Calculated properties

One impact of a neutral 15 eV Ar atom on monolayer WS2 (0° incidence, targeted 0.1 Å from the highest W, straight-line path 1.77 Å from one top-layer S atom and 1.80 Å from another, 0 K slab, z positive into the surface from the host's highest atom) was studied in r²SCAN molecular dynamics (remark: one trajectory, not a mean), where its depth of the projectile (at 1.3 fs) equals -3.29 Å, its depth of the projectile (at 8.9 fs) equals -2.64 Å, its depth of the projectile (at 16.7 fs) equals -1.99 Å, its depth of the projectile (at 25.2 fs) equals -1.35 Å, its depth of the projectile (at 31.6 fs) equals -0.98 Å and its depth of the projectile (at 50.4 fs) equals -0.70 Å.